DFT results

## (101) face of alpha-cristobalite SiO<sub>2</sub> carrying 4.9 hydroxyls per square nanometre as single silanols, Sn atom (in Cl3H2HfO3Sn; bonded to 3 O, and to 2 O of the surface) of the adsorbed product of the step Sn-O-H* + HfCl4 → Sn-O-HfCl3* + HCl (earlier: SnCl4 binds at O-H and loses Cl as HCl, then H2O replaces the grafted group's Cl with OH, releasing HCl (three times)), coverage = 0.61/nm2
PBEsol ΔSCF on r2SCAN+rVV10 geometries results
remark: not checked against measurements; the product may have lower forms
Sn 3d5/2 CLS relative to Sn coordinated to 4 Cl in an isolated SnCl<sub>4</sub> molecule: -1.20 eV

## bare rutile-phase SnO<sub>2</sub> (110) substrate, surface Sn atom (bonded to 5 O, and to Cl of the adsorbate; 1.5 Å below the adsorbate-free surface's top heavy atom; one of 2 alike) beside the adsorbed product of the step HfCl4 → HfCl3* + Cl*, coverage = 0.78/nm2
PBEsol ΔSCF on r2SCAN+rVV10 geometries results
remark: its lab check passed, but had no case like this; the product may have lower forms
Sn 3d5/2 core-level shift with respect to the substrate line: 0.48 eV

## Si(100)-(2×1):Cl with Cl–Si–Si–Cl dimers, Sn atom (in C4H12N2Sn; bonded to 2 N, and to 2 Cl of the surface) of reacted Sn(NMe2)4 (split into C4H12Cl2N2Sn (with Cl2 from the slab, with no bond to the surface) and 2 × C2H6N (on Si)), coverage = 0.85/nm2
HSE06 ΔSCF on r2SCAN+rVV10 geometries results
remark: not checked against measurements; other products may be lower; less sure, as electrons probably drifted into a level that the hole pulls down
core-level Sn 3d5/2 binding-energy shift (relative to Sn bonded to 4 N in gaseous Sn(NMe2)4): 0.78 eV